Calculated properties

* AgCuPO4 (P21/c), neutral Cu vacancy, 28-atom cell, from the pure elements: DFT-PBEsol (remark: doubtful: the cells may be in different spin or electronic states, so their differences needn't come from the stated change) formation enthalpy 1.19 eV